We ran HSE06 ΔSCF on r2SCAN+rVV10 geometries on an F atom (bonded to Si, and to Al of the surface; F-Si 1.81 Å, F-surface Al 1.76 Å; one of 2 alike) of intact adsorbed SiF4 on amorphous Al2O3 with a surface fluorine density of 7.2 nm⁻² (0.90 nm⁻² coverage) (remark: its lab check passed, but had no case like this; one small patch, and a learned potential made the glass; the surface is metastable, as it has a lower form; at best metastable, as a reacted form is lower; a bond of the surface opens) and found that its BE(F 1s) relative to E_vac of the surface prior to adsorption (single-line experimental calibration) is 694.07 eV.